First-principles data

- Mg2MnMoO6 (magnesium manganese molybdenum oxide) (P1): r2SCAN+U and HSE06 strongest infrared line 470 cm-1, strongest infrared line's intensity 1105 km/mol, total infrared intensity 11038 km/mol, highest polar longitudinal frequency 815 cm-1
- CsTbS2 (cesium terbium sulfide) (P6_3/mmc): r2SCAN+rVV10 and r2SCAN strongest infrared line 174 cm-1, strongest infrared line's intensity 1111 km/mol, total infrared intensity 1443 km/mol, highest polar longitudinal frequency 292 cm-1
- Mg5MnSb4 (P3m1): r2SCAN+rVV10 and PBEsol+U strongest infrared line 128 cm-1, strongest infrared line's intensity 1378 km/mol, total infrared intensity 4486 km/mol, highest polar longitudinal frequency 261 cm-1
- MgHgSe2 (I-42d): r2SCAN+rVV10 and r2SCAN strongest infrared line 283 cm-1, strongest infrared line's intensity 299 km/mol, total infrared intensity 944 km/mol, highest polar longitudinal frequency 314 cm-1
- LiClO4·3H2O (P6_3mc): r2SCAN+rVV10 and r2SCAN strongest infrared line 3717 cm-1, strongest infrared line's intensity 2902 km/mol, total infrared intensity 8927 km/mol, highest polar longitudinal frequency 3753 cm-1
- Cu2MnGeS4 (Pmn21): r2SCAN and PBEsol+U strongest infrared line 366 cm-1, strongest infrared line's intensity 257 km/mol, total infrared intensity 1579 km/mol, highest polar longitudinal frequency 391 cm-1
- Li3P7 (trilithium heptaphosphide) (P2_12_12_1): DFT (r2SCAN) strongest infrared line 301 cm-1, strongest infrared line's intensity 311 km/mol, total infrared intensity 2577 km/mol, highest polar longitudinal frequency 485 cm-1
- PtSi3P2 (P1): DFT (r2SCAN) strongest infrared line 517 cm-1, strongest infrared line's intensity 244 km/mol, total infrared intensity 1460 km/mol, highest polar longitudinal frequency 525 cm-1
- Bi14O16(SeO4)5 (C2): DFT (r2SCAN) strongest infrared line 869 cm-1, strongest infrared line's intensity 3444 km/mol, total infrared intensity 47893 km/mol, highest polar longitudinal frequency 910 cm-1
- Mg2SiO4 (I-42d): DFT (r2SCAN) strongest infrared line 921 cm-1, strongest infrared line's intensity 1256 km/mol, total infrared intensity 4119 km/mol, highest polar longitudinal frequency 1025 cm-1
- bixbyite alumina (Ia-3): DFT (r2SCAN) strongest infrared line 551 cm-1, strongest infrared line's intensity 2138 km/mol, total infrared intensity 3976 km/mol, highest polar longitudinal frequency 886 cm-1
- Bi2CuMnO6 (bismuth copper manganese oxide) (C2): r2SCAN+U and HSE06 strongest infrared line 381 cm-1, strongest infrared line's intensity 1368 km/mol, total infrared intensity 10616 km/mol, highest polar longitudinal frequency 651 cm-1